formula & space group & system & theory & remark & ⁷⁵As isotropic hfcc [MHz] & ⁷⁵As dipolar hyperfine coupling A_dip (A∥ = A_iso + 2A_dip) [MHz] \\
\hline
zinc-blende GaAs & F-43m & point defect W_Ga, charge 0, spin 1/2, about D2d symmetry, nucleus: As with 4 Ga at 2.45 to 2.46 Å, 4.71 Å from the atom with the most spin, mean of 8 alike & r²SCAN on HSE06 geometries & the ground state is unsure; the isotropic part lacks core polarization; in a test radical the isotropic part was over 25% off the all-electron value & 1.07 & 1.14 \\